Calculations on Ca$_2$MnSbO$_6$ in C2/m with DFT-HSE06 (remark: not the ground state) yield a calculated largest eigenvalue gap in the neighborhood of the Fermi level of 2.381 eV, a calculated energy gap between occupied and unoccupied states of 2.381 eV and a highest spin moment of any atom of 3.494 μ_B.